DFT results

GeSi3 (No. 115), Sn replacing Si (Sn_Si), an ordered alloy, on the 2g site with 2 Si + 2 Ge neighbours at a mean 2.38 Å | r2SCAN (remark: may be far off, from a poor partition) | Bader charge of the Sn atom (defect charge 0): 0.26 e
bare monoclinic HfO2(001), ordered monolayer of the carboxylic acid C5H10O2 (R-COOH → RCOO* + H*, R = butyl, H* on a surface anion) | r2SCAN+rVV10 on rev-vdW-DF2 geometries (remark: not checked against measurements; a small difference, which magnifies errors; at one density or more, includes a rearrangement of the surface) | reaction energy per added molecule (on going from 2.53 to 3.79 per nm², negative if favourable): -2.3 eV
cyclo[CH2CH2CH2CH2CH2CH2CHCH] adsorbed on Rh(111) | RPBE//rev-vdW-DF2 (remark: the same calculation in rev-vdW-DF2 missed its lab check) | adsorption energy (negative if bound): -0.27 eV | formation energy (against CH4(g) and H2(g)): 7.80 eV
amorphous SiO2 with 4.1 OH/nm², (1-ethyl-1,4-cyclohexadiene)(ethylbenzene)ruthenium adsorbed on a full inhibitor layer of bis(dimethylamino)dimethylsilane (bound by SiMe2(NMe2)2 + H* → SiC4H12N* + C2H7N; 2.1 per nm²), less one molecule per cell,, 1.45 nm² cell, gas at 10 Pa | transition-state theory on HSE06-D3(BJ)//r2SCAN+rVV10 (remark: not checked against measurements; one patch of a glass that a learned potential made; the reference layer relaxed to a lower form; the slab has a lower form; with estimated vibrations) | log10 of the equilibrium fractional coverage by the intact molecule, ignoring reactions (250 °C): -5.1
substitutional Ag on one Si site 2.5 Å below the Si-terminated (112) surface of tetragonal WSi2 | rev-vdW-DF2 | height of Ag above the clean surface's top atoms: -2.43 Å | displacement of Ag from the lattice site: 0.12 Å | distance from Ag to the nearest Si: 2.47 Å | distance from Ag to the nearest W: 2.72 Å | Bader charge of Ag: -0.44 e | largest displacement of a host atom: 0.50 Å
titanium disilicide (TiSi2) (No. 63), Ti vacancy (V_Ti) | r2SCAN | relaxation volume (216-site supercell): -5.0 Å³ | distance from the vacant site to the nearest Si atom: 2.44 Å
Pca2_1 ZrO2:(Al,Ga) with 3.12% Al and 3.12% Ga on the cation sublattice and 1.56% charge-compensating V_O on the O sublattice, stress-free, one quasi-random Zr30AlGaO63 cell, single domain, axis 1 the long one and 3 along the polarization as counted from fluorite | PBEsol (remark: not checked against measurements) | elastic constant C44: 59 GPa | elastic constant C55: 48 GPa | elastic constant C66: 89 GPa
AlN in the NaCl (B1) structure containing 25% yttrium on the metal sites, stress-free, one quasi-random Al36Y12N48 cell | LDA (remark: the same calculation in r2SCAN+rVV10 missed its lab check) | energy relative to the wurtzite phase: 280.7 meV per formula unit
α-germanium telluride (No. 160), Co replacing Ge (Co_Ge) | DD-RSH-CAM (remark: this method missed its lab check) | only stable charge: 0.00 e
B-O hydrolysis step in the dissolution of borosilicate glass by liquid water (cluster model B(OH)2-OSi(OH)3), 3 further explicit waters, in pure water, an alternative to the lowest path found, associative path | ωB97M-V/SMD//B3LYP-D4 (remark: this method missed its lab check) | Gibbs energy barrier at 25 °C (largest rise from the reactants or any minimum reached first): 56.0 kJ/mol
rhodium silicide (RhSi) (No. 198), paired Rh and Si vacancies | r2SCAN (remark: this method missed its lab check on diffusion in compounds) | effective formation energy (stoichiometric crystal at 300 °C): 2.10 eV
gas-phase reaction Sr(OtBu)2 → Sr(OH)(OtBu) + Me2C=CH2 | PBE0-D3(BJ) | magnitude of the transition state's imaginary frequency: 1111 cm-1 | C-H distance in the transition state (breaking bond): 1.630 Å | O-C distance in the transition state (breaking bond): 1.524 Å | O-H distance in the transition state (forming bond): 1.096 Å
sapphire (alumina), Cr replacing Al (Cr_Al), charge 0, spin 3/2, about C3 symmetry, nucleus: O with 3 Al at 1.85 to 1.99 Å and 1 Cr at 1.99 Å, 1.99 Å from the atom with the most spin, mean of 3 alike | HSE06 | principal ¹⁷O hyperfine value (smallest in size): -0.29 MHz | principal ¹⁷O hyperfine value (middle in size): 0.90 MHz | principal ¹⁷O hyperfine value (largest in size): 3.66 MHz | core-polarization part of the isotropic ¹⁷O hyperfine coupling: -0.14 MHz
product complex of the gas-phase reaction Ru(cyclo[CHCHCHCHN])(EtCp) + SiH(NH2)3 → RuH(EtCp) + Si(NH2)3(cyclo[NCHCHCHCH]), singlet; second reactant: a molecular model of a hydride on nitride; surface modeled: silicon nitride | ωB97X-D3(BJ) | Ru-N distance (bond that the reaction breaks): 3.05 Å | Ru-N Mayer bond order (bond that the reaction breaks): 0.02 | Si-H distance (bond that the reaction breaks): 3.14 Å | Si-H Mayer bond order (bond that the reaction breaks): 0.02 | Ru-H distance (bond that the reaction forms): 1.62 Å | Ru-H Mayer bond order (bond that the reaction forms): 0.83
NbCp adsorbed on Si-terminated NbSi2(10-12) | RPBE//rev-vdW-DF2 (remark: the same calculation in rev-vdW-DF2 missed its lab check) | formation energy (against Nb(s), CH4(g) and H2(g)): 4.38 eV
amorphous InGaO_x (In/Ga = 1/1), In atom (with a share of the trapped electrons; neighbours O at 2.12, 2.31, 2.34, 2.37 and 2.48 Å; nearest metal In at 2.98 Å; 1.89 Å from the defect) at an O vacancy (charge 0; the missing O was bonded to 3 In; nearest metals In at 1.7 Å, In at 1.9 Å, In at 2.6 Å, Ga at 3.4 Å and Ga at 3.5 Å) | r2SCAN (remark: not checked against measurements; a learned potential made the glass; with the core hole its sign may differ) | initial-state In 1s binding-energy shift (relative to its element's mean in the defect-free film): 0.48 eV | initial-state In 1s binding-energy shift (relative to the same atom without the defect): 0.37 eV
uncovered Ru(0001) compared with a SiOCH surrogate, methylated amorphous SiO2 carrying 2.8 Si-bound CH3 and 1.4 OH per nm², initial uptake of bis(ethylcyclopentadienyl)ruthenium after the inhibitor 1,3-dimethylimidazol-2-ylidene (100 Pa; a full layer wherever it stays), precursor at 10 Pa | transition-state theory on rev-vdW-DF2//r2SCAN+rVV10 (no better than guessing on published processes) (remark: this method missed its lab check on sticking probabilities; first steps on ideal surfaces, not a film's selectivity; one patch of a glass that a learned potential made; the limits are for a further step that takes 1 s or no time; the slab may have a lower form; this approach missed its lab check on selectivity; uptake on Ru(0001) is rough; uptake on SiOCH may be too high) | lower limit of log10 of the uptake rate on Ru(0001) over that on SiOCH (150 °C): -12.5 | upper limit of log10 of the uptake rate on Ru(0001) over that on SiOCH (150 °C): -9.6
SiMe4 adsorbed on Si0.5Ge0.5(100)-(2×1), with one H on each dimer atom, coverage 0.82 per nm², intact | r2SCAN+rVV10 (remark: one random arrangement of the alloy) | shortest nonbonded distance from adsorbate H to surface H: 2.39 Å
w-CoO(0001) with a bridging OH density of 5.7 × 10¹⁴ cm⁻² (Co native oxide model), tetrakis(dimethylamido)hafnium adsorbed on a full inhibitor layer of acetylacetone (enol) (bound by Hacac + OH* → C5H7O2* + H2O; 2.8 per nm²), 1.40 nm² cell | HSE06-D3(BJ)//r2SCAN+rVV10 (remark: not checked against measurements) | molecular adsorption energy (negative if bound): -0.70 eV
F-adsorbed Mo(110) (θ = 21.5 F/nm², initially adsorbate-free surface), 0.84 nm² cell | r2SCAN+rVV10 (remark: a rebuilt layer, which a real surface needn't reach; from a provisional projection) | mean F-Mo ICOHP (added F bonded to 2 Mo): -2.92 eV | mean F-Mo bond order ICOBI (added F bonded to 2 Mo): 0.32
amorphous In-Zn oxide (In:Zn = 1:1), O atom (bonded to 4 In at 2.12 to 2.32 Å), defect-free, quenched sample 4 | r2SCAN with semicore states (remark: such values missed their lab check; a learned potential made the glass) | quadrupole coupling C_Q of ¹⁷O: -1.62 MHz
low-density a-InGaZnO4 (ρ = 5.24 g/cm³), In atom (bonded to 6 O; to 5 O without the defect; 3.69 Å from the defect) at interstitial H (charge -1; as a hydroxyl; nearest metals Ga at 2.5 Å, In at 2.6 Å, In at 2.8 Å, In at 2.8 Å and In at 3.1 Å) | r2SCAN (remark: not checked against measurements; a learned potential made the glass; metals trap two of the electrons, and in HSE06 such forms are almost never as stable as charge +1; without the cell's charged background, about 0.2 eV higher per unit of positive charge; with the core hole its sign may differ) | initial-state In 1s binding-energy shift (relative to its element's mean in the defect-free film): 0.28 eV | initial-state In 1s binding-energy shift (relative to the same atom without the defect): 0.09 eV
polar orthorhombic (Pca21) Hf0.5Zr0.5O2 with Gd on 6.25% of the cation sites and compensating vacancies on 1.56% of the O sites, (111) film at 0% biaxial strain, one quasi-random Hf15Zr15Gd2O63 cell, single domain, axis 1 the long one and 3 along the polarization as counted from fluorite | LDA (remark: not checked against measurements) | elastic constant C44: 85 GPa | elastic constant C55: 84 GPa | elastic constant C66: 120 GPa
F on O's site in amorphous In-Ga oxide (In:Ga = 1:2), charge +1, as a fluoride ion, with F bonded to Ga at 1.90 Å, Ga at 2.11 Å, In at 2.38 Å | r2SCAN (remark: a learned potential made the glass) | highest harmonic wavenumber of the defect's atoms, with the host held: 423 cm-1 | Bader charge of that F: -0.79 e